Calculated properties

1. Ca3Cu8O11 in P2/m, No. 10, temperature: 300: PET-OMat, anharmonic (SCPH), static frequency at 300 K, on a structure that the potential relaxed and DFT didn't static frequency of the lowest optical mode at Γ at 300 K by SCPH in a learned potential 29 cm⁻¹